Calculated properties

Q: What does HISS give for an N vacancy near the interface of Si3N4 on Si(001) (0.1 Å into the Si from interface 1, total charge +2, reaction: H in the N vacancy → the vacancy + H on a nearby anion) (remark: one path at one site in one model; not checked against measurements)?
A: The forward barrier height is 2.65 eV.

Task: estimate the HSE06 result for a N(i) center in wurtzite AlN (P63mc) (charge 0, spin 1/2, about Cs symmetry, nucleus: N with 1 N at 1.36 Å and 2 Al at 1.83 to 1.84 Å, part of the defect and with the most spin).
Answer: ¹⁴N A-tensor eigenvalue of smallest magnitude -11.6 MHz, principal component of A(¹⁴N) with the second-largest magnitude -12.2 MHz, A(¹⁴N) principal value (largest in magnitude) 83.8 MHz and core polarisation term of the ¹⁴N isotropic HFCC -31.4 MHz

Q: What does ωB97M-V//ωB97X-D3(BJ) give for the dipolar dissociation (DD) channel e⁻ + HfOCl2 → Cl⁻ + [HfOCl]⁺ + e⁻ (gas phase) (remark: not checked against measurements)?
A: The 0 K thermochemical limit for the reaction is 9.09 eV.

Task: estimate the transition-state theory on rev-vdW-DF2//r2SCAN+rVV10 result for the reaction HfCl4 → HfCl3* + Cl* at a full inhibitor layer of (dimethylamino)trimethylsilane (bound by SiMe3(NMe2) → SiC5H14N* + ½ H2; 0.9 per nm²) on NiSi(010) (bare, space group Pnma, shortest axis b) (supercell area 1.13 nm², p_gas = 10 Pa) (remark: not checked against measurements; the product can fall back, so it assumes a further step that takes 1 s; the slab has a lower form; with estimated vibrations).
Answer: log10(r_net / s⁻¹) per site at 150 °C, competing reactions neglected -0.8, log10(r_net / s⁻¹) per site at 250 °C, competing reactions neglected -1.6 and log10(r_net / s⁻¹) per site at 350 °C, competing reactions neglected -3.4

Q: What does r2SCAN+rVV10 give for the reaction O-Si(OEt)3* + H2O → O-Si(OH)(OEt)2* + EtOH (co-reactant's ligand exchange; following O-H* + Si(OEt)4 → O-Si(OEt)3* + EtOH; the grafted Si is bonded to one O of the surface) on amorphous SiO2 with 4.1 OH per nm² (1.45 nm² cell) (remark: one patch of a glass that a learned potential made)?
A: The new Si-O bond length in the product is 1.64 Å and the new H-O bond length in the product is 0.98 Å.

Task: estimate the PBEsol result for the band of the wag of NH2 bonded to Hf and Si (the higher in wavenumber of 2 such; one mode per cell) at the reacting site after the step N-H* + Hf(OMe)4 → N-Hf(OMe)3* + MeOH on β-Si3N4(0001) surface terminated with 6.0 NH2 and 6.0 NH per nm² (cell area 1.5 nm²) (remark: such values missed their lab check in r2SCAN+rVV10; the product may have lower forms).
Answer: vibrational frequency in the harmonic approximation 847 cm⁻¹

Task: estimate the transition-state theory on optB88-vdW//r2SCAN+rVV10 result for the reaction Hf(NMe2)4 → Hf(NMe2)3* + NMe2* (Hf(NMe2)4 = tetrakis(dimethylamido)hafnium) at a full inhibitor layer of isopropanol (bound by iPrOH → C3H7O* + ½ H2; 4.0 per nm²) on bare W(110) surface (supercell area 1.48 nm², p_gas = 10 Pa) (remark: not checked against measurements; from a constrained structure, not a true saddle; the product can fall back, so it assumes a further step that takes 1 s; with estimated vibrations).
Answer: log10(r_net / s⁻¹) per site at 150 °C, competing reactions neglected -35.9, log10(r_net / s⁻¹) per site at 250 °C, competing reactions neglected -32.8 and log10(r_net / s⁻¹) per site at 350 °C, competing reactions neglected -30.7

Q: What does r2SCAN on r2SCAN+rVV10 geometries give for one Kr atom in HfO2 glass (at the minimum-energy site of one simulation cell, centre 0.35 Å from the closest atom of the guest-free glass, closest contact Kr···O = 2.79 Å) (remark: not checked against measurements; a learned potential made the glass; bonds of the glass change)?
A: The energy of solution from the gas phase (negative if energetically favourable) is 2.98 eV.

Q: What does CCSD(T)//ωB97X-D3(BJ) give for the gas-phase dissociation AlCl2(OMe) → AlCl2 + OCH3 (remark: not checked against measurements)?
A: The dissociation energy at 0 K is 4.93 eV.

Task: estimate the optB88-vdW//rev-vdW-DF2 result for the reaction AlCl* + H* → Al* + HCl* on Al-terminated γ-TiAl(110) (remark: the same calculation in rev-vdW-DF2 missed its lab check).
Answer: barrier height from the separately adsorbed reactants 2.71 eV

Q: What does PBEsol on HSE06 geometries give for an O(i) center in alpha-Al2O3 (R-3c) (charge +2, spin 1, about C1 symmetry, nucleus: Al with 6 O at 1.77 to 1.94 Å, 1.87 Å from the atom with the most spin) (remark: a lower, rearranged state exists; the ground state is unsure; the isotropic part lacks core polarization)?
A: The isotropic component of the aluminum-27 hyperfine interaction is -5.53 MHz and the ²⁷Al dipolar hyperfine coupling b (A_∥ = a_iso + 2b) is 1.69 MHz.

Task: estimate the r2SCAN-D4/SMD//B3LYP-D4 with no outer waters result for the aqueous conversion of [MoO3(C3H2O4)(H2O)]²⁻ (distorted octahedral, singlet, ligand bound by 2 carboxyl O) to [MoO3(C3H2O4)(H2O)]²⁻ (octahedral, singlet, ligand bound by 2 carboxyl O) (ligand, in any protonation state: malonate) (remark: not checked against measurements).
Answer: Gibbs energy change under standard-state conditions at 25 °C 3.1 kJ/mol